Calculated properties

When an As substitutional on Ti in ilmenite-type ZnTiO$_{3}$ (1/8 substitution) is calculated with HSE06, the theoretical widest gap near the Fermi level is 2.784 eV, the theoretical gap between filled and empty levels is 1.119 eV, the net spin moment of the cell is 1 μB and the largest spin moment on one atom is 0.197 μB. In experiments on undoped ZnTiO3 (R-3), the band gap is 3.06 eV.